Simulation summary

## MgCd$_{3}$Zn$_{2}$Te$_{6}$ (space group Cm, monoclinic)
MACE-MPA-0 (machine-learned potential) results
E$_{f}$: -0.55 eV/atom

## SrCa$_{5}$Zn$_{6}$ (space group Cmmm, orthorhombic)
PET-OMat-S (machine-learned potential) results
lowest q = 0 optical phonon frequency ν$_{opt}$ (minus sign if imaginary): 48.41 1/cm

## Hf2Nb2TaTi3C8 (space group P1)
r2SCAN+SOC results
density of states within about 0.4 eV of the Fermi energy: 0.253 states/eV per atom

## SrAl(10-10) surface (space group P6$_{3}$/mmc, hexagonal), 11.6 Å thin film
r2SCAN results
work function Φ: 2.73 eV

## Co$_{3}$Pd$_{2}$CuSe$_{8}$ (space group R3m, rhombohedral), neutral Pd interstitial ($\mathrm{Pd_{i}}$), calculated in a cell of 28 atoms
LDA results
density of states within about 0.4 eV of the Fermi energy: 0.491 states/eV per atom

## Ni5In (space group Cmmm), (100) surface, 3.6 Å film
HSE06 results
remark: doubtful: it includes the strain energy of another functional's geometry
γ$_{surf}$: 1.25 J/m^2

## Ba$_{3}$MgAg$_{2}$(110) surface (space group P4/mmm, tetragonal), 8.6 Å thin film
HSE06 results
remark: doubtful: it includes the strain energy of another functional's geometry
γ$_{surf}$: 0.40 J/m^2

## Mg$_{6}$ZnGa (space group Fmmm, orthorhombic), In substituting for Mg ($\mathrm{In_{Mg}}$) (next to 2 Ga, 8 Mg and 2 Zn), site fraction 1/24
HSE06 results
substitutional energy: -0.12 eV